DFT results

[r2SCAN+U ΔSCF, scaled to measurement] BaGaLiMgN4Si (space group #82): estimated energy of Ce³⁺'s lowest 4f-5d absorption = 1.86 eV
[r2SCAN] γ′-O5V2: mean surface energy of the equilibrium shape = 0.35 J/m², share of the equilibrium shape on its main form of face = 37 %, flatness of the equilibrium shape = 1.24, elongation of the equilibrium shape = 1.52, sphericity of the equilibrium shape = 0.86, formation energy of a 5 nm particle = -2.417 eV per atom
[r2SCAN] LiCuSb (lithium copper antimonide) (space group #216): formation energy = -0.35 eV per atom
[r2SCAN] intermetallic La3Os (space group #62): formation energy = -0.17 eV per atom